First-principles data

As5B2In4Sb in No. 156; PBEsol; bulk modulus K: 61 GPa
Cu4Sb5Y2 in No. 139; PBEsol; bulk modulus K: 82 GPa
Yb6TaO12 in R-3; MACE-MPA-0 (machine-learned potential) (remark: doubtful: this method may have relaxed the cell to another structure than the given one); bulk modulus K: 81 GPa
Al2Te4Zn in No. 111; r²SCAN; bulk modulus K: 39 GPa